Simulation summary

compound; system; functional; remark; result
c-boron nitride; substitutional chromium on the boron site (Cr_B), charge +1, spin 1, about Td symmetry, nucleus: B with 4 N at 1.56 to 1.57 Å, 4.43 Å from the atom with the most spin, mean of 12 alike; r2SCAN on HSE06 geometries; -; "boron-11 quadrupole coupling constant (QCC) 0.17 MHz; local spin population from Voronoi analysis 0.000 electrons"
w-aluminum nitride; substitutional lithium on the aluminum site next to substitutional boron on the aluminum site (Li_Al–B_Al), charge -1, spin 1/2, about C1 symmetry, nucleus: B with 4 N at 1.60 to 1.67 Å, part of the defect, 1.6 Å from the atom with the most spin; r2SCAN on HSE06 geometries; -; "boron-11 quadrupole coupling constant (QCC) 0.35 MHz; local spin population from Voronoi analysis -0.016 electrons"
periclase (magnesium oxide); substitutional titanium on the magnesium site next to substitutional boron on the magnesium site (Ti_Mg–B_Mg), charge -1, spin 1, about Cs symmetry, nucleus: B with 1 O at 1.35 Å, 1 Ti at 2.17 Å and 2 Mg at 2.51 Å, part of the defect, 2.17 Å from the atom with the most spin; DFT-HSE06; the sign means little, as η is near 1; "boron-11 quadrupole coupling constant (QCC) -3.06 MHz; η_EFG 0.99"